Computed values

rhombohedral lithium hexafluoroniobate (LiNbF6) (R-3, no. 148) was studied in GGA-PBEsol, where its volume equals 15 Å³ per atom.

anti-La2O3-type Mg3Sb2 (-1% biaxial strain parallel to (11-20)) was studied in PET-OMat-S (machine-learned potential), where its energy relative to the unstrained cell equals 1.131 meV/atom and its mean in-plane stress, positive in tension equals -0.664 GPa.

monoclinic ordered RuNiGe0.5Si1.5 (Pm, no. 6) was studied in PET-OMat-S (machine-learned potential) (remark: without LO-TO splitting), where its highest zone-center phonon equals 412 cm⁻¹.

monoclinic ordered W0.5Mo0.5O3 (P21, no. 4) (-2% biaxial strain parallel to (001)) was studied in GGA-PBE, where its hole mass (harmonic mean over directions) equals 1.669 m_e, its energy relative to the unstrained cell equals 1.181 meV/atom and its mean in-plane stress, positive in tension equals -0.547 GPa.